Simulation summary

formula  space group  case  theory  remark  result  experimental value
orthorhombic Ag3Zn3Sn2  Pmm2, No. 25  Cd substituting for Sn (CdSn) (site 2 of 2), 1 in 8  DFT (r2SCAN)  -  density of electronic states g(E) within roughly 0.4 eV on either side of the Fermi level 0.271 states/eV per atom  -
cubic RbW2O6  Fm-3m, No. 225  neutral W self-interstitial (W(i)), 36-atom cell  DFT-PBEsol  -  density of electronic states g(E) within roughly 0.4 eV on either side of the Fermi level 0.342 states/eV per atom  -
In2NAs  R3m  -  DFT (r2SCAN)  -  density of electronic states g(E) within roughly 0.4 eV on either side of the Fermi level 0.157 states/eV per atom  -
four-layer hexagonal barium ruthenate  -  neutral O monovacancy (VO) (site 2 of 2), 40-atom cell  DFT (r2SCAN)  doubtful  density of electronic states g(E) within roughly 0.4 eV on either side of the Fermi level 0.621 states/eV per atom  -
hexagonal ZrTaN2  P-6m2, No. 187  Hf substituting for Zr (HfZr), 1 in 9  DFT-PBEsol  -  density of electronic states g(E) within roughly 0.4 eV on either side of the Fermi level 0.357 states/eV per atom  -
B2 RuAl  Pm-3m  neutral Al vacancy, 32-atom cell  DFT-PBE  -  density of electronic states g(E) within roughly 0.4 eV on either side of the Fermi level 0.845 states/eV per atom  -
orthorhombic FeCo2B  Pnma, No. 62  -  DFT (r2SCAN)  -  density of electronic states g(E) within roughly 0.4 eV on either side of the Fermi level 0.685 states/eV per atom; spin polarization near the Fermi level -59.79 %; highest spin moment of any atom 2.749 μ_B  -
NaGa4  I4/mmm  Cd substituting for Na, 1 in 5  DFT (r2SCAN)  -  density of electronic states g(E) within roughly 0.4 eV on either side of the Fermi level 0.242 states/eV per atom  -
rhombohedral PtNi3Si4  R3, No. 146  -  DFT-PBEsol  -  density of electronic states g(E) within roughly 0.4 eV on either side of the Fermi level 0.393 states/eV per atom  -
rutile chromium dioxide  -  Al substituting for Cr (AlCr), 1 in 8  DFT (r2SCAN)  -  density of electronic states g(E) within roughly 0.4 eV on either side of the Fermi level 0.281 states/eV per atom; spin polarization near the Fermi level 99.89 %; total magnetization of the cell 13 μ_B; highest spin moment of any atom 2.218 μ_B  -
orthorhombic CuIrAl  Pmmm, No. 47  Ag substituting for Cu (AgCu), 1 in 8  DFT-PBE  -  density of electronic states g(E) within roughly 0.4 eV on either side of the Fermi level 0.348 states/eV per atom  -
cubic Mo6IrPt  Pm-3, No. 200  Ag substituting for Pt (AgPt), 1 in 4  DFT (r2SCAN)  doubtful: the average over energy may be far from the value at the Fermi level itself, and can even change the other way  density of electronic states g(E) within roughly 0.4 eV on either side of the Fermi level 1.013 states/eV per atom  -
monoclinic Zr2Nb3SiCN3  Cm, No. 8  -  DFT (r2SCAN)  -  density of electronic states g(E) within roughly 0.4 eV on either side of the Fermi level 0.359 states/eV per atom  -
tetragonal HfZrTi2N4  I4/mmm, No. 139  Pb substituting for Hf (PbHf), 1 in 4  DFT-PBEsol  -  density of electronic states g(E) within roughly 0.4 eV on either side of the Fermi level 0.390 states/eV per atom  -
cubic Ti3AlN4  P-43m, No. 215  neutral N monovacancy (VN), 32-atom cell  DFT (r2SCAN)  -  density of electronic states g(E) within roughly 0.4 eV on either side of the Fermi level 0.512 states/eV per atom  -
monoclinic SrHfZn4Sb4  P2/m, No. 10  -  DFT-PBE  -  density of electronic states g(E) within roughly 0.4 eV on either side of the Fermi level 0.370 states/eV per atom  -
hexagonal NbWS4  P-6m2, No. 187  Sb substituting for Nb (SbNb), 1 in 4  optB88-vdW  -  density of electronic states g(E) within roughly 0.4 eV on either side of the Fermi level 0.245 states/eV per atom  -
tetragonal MgNi2O4  I41/a, No. 88  Mn substituting for Ni (MnNi), 25% Mn  DFT-PBEsol  -  density of electronic states g(E) within roughly 0.4 eV on either side of the Fermi level 0.351 states/eV per atom; spin polarization near the Fermi level 58.44 %; total magnetization of the cell 6.998 μ_B; highest spin moment of any atom 2.711 μ_B  -
Hf2CSn MAX phase  P63/mmc, No. 194  Zr substituting for Hf (ZrHf), 25% Zr  DFT (LDA)  -  density of electronic states g(E) within roughly 0.4 eV on either side of the Fermi level 0.344 states/eV per atom  -
TaNbO3Se  P31m  -  optB86b-vdW  -  density of electronic states g(E) within roughly 0.4 eV on either side of the Fermi level 0.666 states/eV per atom  -
trigonal GeSi3C3Sn  P3m1, No. 156  Ga substituting for Si (GaSi) (next to 1 C), 1 in 12  PBE+D3  -  density of electronic states g(E) within roughly 0.4 eV on either side of the Fermi level 0.126 states/eV per atom  -
triclinic CrMn2Te3  P-1, No. 2  Li substituting for Cr (LiCr), 1 in 4  DFT-PBEsol  -  density of electronic states g(E) within roughly 0.4 eV on either side of the Fermi level 0.559 states/eV per atom; spin polarization near the Fermi level -29.34 %; total magnetization of the cell 6.746 μ_B; highest spin moment of any atom 3.805 μ_B  -
monoclinic GaAl5As5P  Cm, No. 8  -  DFT (LDA)  -  density of electronic states g(E) within roughly 0.4 eV on either side of the Fermi level 0.277 states/eV per atom  -
Co2Sb  P4/nmm  neutral O interstitial, 24-atom cell  DFT-PBEsol  -  density of electronic states g(E) within roughly 0.4 eV on either side of the Fermi level 1.287 states/eV per atom; spin polarization near the Fermi level -34.93 %; highest spin moment of any atom 0.917 μ_B  -
Tl2WCl6  Fm-3m  neutral W vacancy, 36-atom cell  DFT (LDA)  doubtful  density of electronic states g(E) within roughly 0.4 eV on either side of the Fermi level 0.300 states/eV per atom  -
monoclinic Ti2TaNbC4  Cm, No. 8  -  DFT (r2SCAN)  -  density of electronic states g(E) within roughly 0.4 eV on either side of the Fermi level 0.282 states/eV per atom  -
monoclinic HfZr2TiSi4  Pm, No. 6  neutral Si self-interstitial (Si(i)), 32-atom cell  rVV10  -  density of electronic states g(E) within roughly 0.4 eV on either side of the Fermi level 0.367 states/eV per atom  -
BaIr2P2  I4/mmm  neutral P vacancy, 25-atom cell  DFT-PBEsol  -  density of electronic states g(E) within roughly 0.4 eV on either side of the Fermi level 0.443 states/eV per atom  -
tetragonal PdPb2  I4/mcm, No. 140  Pt substituting for Pd (PtPd), 12.5% Pt  SCAN  -  density of electronic states g(E) within roughly 0.4 eV on either side of the Fermi level 0.445 states/eV per atom  -
hexagonal Fe2As (diiron arsenide)  P-62m, No. 189  -  DFT-PBE  -  density of electronic states g(E) within roughly 0.4 eV on either side of the Fermi level 1.021 states/eV per atom; spin polarization near the Fermi level -62.61 %; highest spin moment of any atom 2.340 μ_B  Fe2As (Cu2Sb type, P4/nmm): ordered moment 2.05 μB (for Fe, M(II) site)
monoclinic Sr2RuPbO6  C2/m, No. 12  -  DFT (LDA)  -  density of electronic states g(E) within roughly 0.4 eV on either side of the Fermi level 0.408 states/eV per atom; spin polarization near the Fermi level -11.95 %; highest spin moment of any atom 0.888 μ_B  -
rhombohedral SrCu2Ga  R-3m, No. 166  Cd substituting for Ga (CdGa), 12.5% Cd  DFT (LDA)  -  density of electronic states g(E) within roughly 0.4 eV on either side of the Fermi level 0.441 states/eV per atom  -